Crystal & Symmetry & Method & Result \\
\hline
K2ReCl5F & I4mm & r²SCAN+rVV10 & mean Bader charge (K) 0.89 e; mean Bader charge (Re) 1.94 e; mean Bader charge (Cl) -0.60 e; mean Bader charge (F) -0.70 e \\
NbVGaC & P-6m2 & r2SCAN & mean Bader charge (Nb) 1.21 e; mean Bader charge (V) 1.25 e; mean Bader charge (Ga) -0.65 e; mean Bader charge (C) -1.82 e \\
Ta2NbC3 & Immm & r2SCAN & mean Bader charge (Ta) 2.02 e; mean Bader charge (Nb) 1.81 e; mean Bader charge (C) -1.95 e \\
YbCdPb & P-62m & r2SCAN & mean Bader charge (Yb) 1.33 e; mean Bader charge (Cd) -0.15 e; mean Bader charge (Pb) -1.18 e \\
Ba2SrPt2 & C2/m & r2SCAN & mean Bader charge (Ba) 1.04 e; mean Bader charge (Sr) 1.19 e; mean Bader charge (Pt) -1.64 e \\
ScCoPtAl & F-43m & r2SCAN & mean Bader charge (Sc) 1.58 e; mean Bader charge (Co) -0.61 e; mean Bader charge (Pt) -2.61 e; mean Bader charge (Al) 1.64 e \\
Ca3Pt7Au2 & R-3m & r2SCAN & mean Bader charge (Ca) 1.46 e; mean Bader charge (Pt) -0.54 e; mean Bader charge (Au) -0.32 e \\
Ba3Er2O5Cl2 & I4/mmm & r2SCAN & mean Bader charge (Ba) 1.56 e; mean Bader charge (Er) 2.11 e; mean Bader charge (O) -1.45 e; mean Bader charge (Cl) -0.82 e \\